| Compound | Symmetry | System | Method | E_f [eV] |
|---|---|---|---|---|
| SnGeSi6 | R3m | neutral Ge vacancy, 32-atom cell, from the pure elements | r2SCAN | 2.7 |